{"formula": "amorphous In-Ga-Zn oxide (In:Ga:Zn = 1:1:2)", "case": "O atom (bonded to 2 In and 1 Ga; 3.67 Å from the defect) at interstitial H (charge -1; as a hydroxyl; nearest metals Zn at 2.4 Å, In at 2.6 Å, In at 2.7 Å, Ga at 2.9 Å and Zn at 2.9 Å)", "xc": "LAK on r2SCAN geometries", "remark": "such values missed their lab check; a learned potential made the glass; it may ionize in a larger cell; metals trap two of the electrons, and in HSE06 such forms are almost never as stable as charge +1; includes a lasting rearrangement of the glass", "electric quadrupole coupling constant C_Q of the O-17 nucleus [MHz]": 3.36}
{"formula": "amorphous In-Ga-Zn oxide (In:Ga:Zn = 5:1:6)", "case": "O atom (bonded to 1 In and 3 Zn; 3.56 Å from the defect) (the higher in coupling of 2 such) at interstitial H (charge -1; as a hydroxyl; nearest metals Zn at 2.3 Å, Zn at 2.6 Å, In at 2.7 Å, In at 2.9 Å and In at 2.9 Å)", "xc": "r2SCAN", "remark": "such values missed their lab check; a learned potential made the glass; it may ionize in a larger cell; metals trap two of the electrons, and in HSE06 such forms are almost never as stable as charge +1; includes a lasting rearrangement of the glass", "electric quadrupole coupling constant C_Q of the O-17 nucleus [MHz]": -1.52, "asymmetry parameter η of the electric field gradient tensor": 0.87}
{"formula": "amorphous Ga-Zn mixed oxide with a molar Ga-to-Zn ratio of 2:1", "case": "O atom (bonded to 3 Ga; 3.28 Å from the defect) at an O vacancy (charge +2; the missing O was bonded to 2 Ga and 1 Zn; nearest metals Zn at 2.2 Å, Ga at 2.9 Å, Ga at 3.4 Å, Ga at 3.4 Å and Zn at 3.4 Å)", "xc": "HSE06 on r2SCAN geometries", "remark": "such values missed their lab check; a learned potential made the glass; includes a lasting rearrangement of the glass", "electric quadrupole coupling constant C_Q of the O-17 nucleus [MHz]": 6.51}
{"formula": "amorphous In-Ga-Zn-O (In:Ga:Zn = 1:4:1)", "case": "O atom (bonded to 2 Ga and 1 Zn at 1.82 to 1.95 Å), defect-free, quenched sample 4", "xc": "LAK on r2SCAN geometries", "remark": "such values missed their lab check; a learned potential made the glass", "electric quadrupole coupling constant C_Q of the O-17 nucleus [MHz]": 4.38}
{"formula": "amorphous In-Ga mixed oxide with a molar In-to-Ga ratio of 2:1", "case": "O atom (bonded to 2 In and 1 Ga; 3.70 Å from the defect) at interstitial H (charge +1; as a hydroxyl; nearest metals In at 2.5 Å, Ga at 2.6 Å, In at 2.6 Å, Ga at 2.8 Å and In at 2.8 Å)", "xc": "LAK on r2SCAN geometries", "remark": "such values missed their lab check; a learned potential made the glass", "electric quadrupole coupling constant C_Q of the O-17 nucleus [MHz]": 5.02}
{"formula": "amorphous In-Ga mixed oxide with a molar In-to-Ga ratio of 3:1", "case": "O atom (bonded to 2 In and 1 Ga; 3.70 Å from the defect) at an O vacancy (charge +2; the missing O was bonded to 3 In; nearest metals In at 2.2 Å, In at 2.3 Å, In at 2.4 Å, Ga at 3.6 Å and Ga at 3.8 Å)", "xc": "LAK on r2SCAN geometries", "remark": "such values missed their lab check; a learned potential made the glass; includes a lasting rearrangement of the glass", "electric quadrupole coupling constant C_Q of the O-17 nucleus [MHz]": 3.90}
{"formula": "amorphous In-Zn oxide (In:Zn = 2:1)", "case": "O atom (bonded to 3 In and 1 Zn; to 2 In and 1 Zn without the defect; 3.60 Å from the defect) at interstitial H (charge -1; as a hydroxyl; nearest metals Zn at 2.3 Å, In at 2.5 Å, In at 2.7 Å, In at 2.8 Å and In at 2.9 Å)", "xc": "HSE06 on r2SCAN geometries", "remark": "such values missed their lab check; a learned potential made the glass; it may ionize in a larger cell; metals trap two of the electrons, and in HSE06 such forms are almost never as stable as charge +1", "electric quadrupole coupling constant C_Q of the O-17 nucleus [MHz]": -3.23}
{"formula": "amorphous In-Ga-Zn-O (In:Ga:Zn = 2:3:1)", "case": "O atom (bonded to 2 In and 1 Ga at 1.81 to 2.18 Å), defect-free, quenched sample 8", "xc": "LAK on r2SCAN geometries", "remark": "such values missed their lab check; a learned potential made the glass", "electric quadrupole coupling constant C_Q of the O-17 nucleus [MHz]": 5.11}
{"formula": "a-InGaZnO4 obtained at a quenching rate of 3 K ps⁻¹", "case": "O atom (bonded to 1 In and 3 Zn; 3.99 Å from the defect) at an O vacancy holding one H (charge -1; as H on metal; the missing O was bonded to 2 In and 2 Zn; nearest metals In at 1.7 Å, Zn at 1.9 Å, In at 2.1 Å, Zn at 2.4 Å and Ga at 3.4 Å)", "xc": "LAK on r2SCAN geometries", "remark": "such values missed their lab check; a learned potential made the glass; it may ionize in a larger cell; metals trap two of the electrons, and in HSE06 such forms are almost never as stable as charge +1", "electric quadrupole coupling constant C_Q of the O-17 nucleus [MHz]": -2.40}
{"formula": "amorphous Ga-Zn mixed oxide with a molar Ga-to-Zn ratio of 5:1", "case": "O atom (bonded to 3 Ga; 2.73 Å from the defect) at an O vacancy (charge +2; the missing O was bonded to 3 Ga; nearest metals Ga at 1.8 Å, Ga at 1.9 Å, Ga at 2.6 Å, Ga at 3.2 Å and Ga at 3.3 Å)", "xc": "r2SCAN", "remark": "such values missed their lab check; a learned potential made the glass; includes a lasting rearrangement of the glass", "electric quadrupole coupling constant C_Q of the O-17 nucleus [MHz]": 5.49, "asymmetry parameter η of the electric field gradient tensor": 0.33}
{"formula": "amorphous Ga-Zn mixed oxide with a molar Ga-to-Zn ratio of 1:5", "case": "O atom (neighbours Zn at 1.97 Å (which has 3 O), Zn at 1.98 Å (4 O), Zn at 1.98 Å (3 O), Zn at 1.98 Å (4 O); 2.65 Å from the defect) at an O vacancy (charge 0; the missing O was bonded to 4 Zn; nearest metals Zn at 1.5 Å, Zn at 1.8 Å, Zn at 1.9 Å, Zn at 2.5 Å and Zn at 3.3 Å)", "xc": "LAK on r2SCAN geometries", "remark": "such values missed their lab check; a learned potential made the glass", "electric quadrupole coupling constant C_Q of the O-17 nucleus [MHz]": -3.58, "asymmetry parameter η of the electric field gradient tensor": 0.75}
{"formula": "amorphous In-Ga-Zn-O (In:Ga:Zn = 5:1:3)", "case": "O atom (bonded to 2 In and 1 Ga; 2.88 Å from the defect) at an O vacancy (charge 0; the missing O was bonded to 2 In, 1 Ga and 1 Zn; nearest metals In at 1.7 Å, In at 1.9 Å, Zn at 2.6 Å, Ga at 3.2 Å and Ga at 3.3 Å)", "xc": "HSE06 on r2SCAN geometries", "remark": "such values missed their lab check; a learned potential made the glass", "electric quadrupole coupling constant C_Q of the O-17 nucleus [MHz]": 5.33}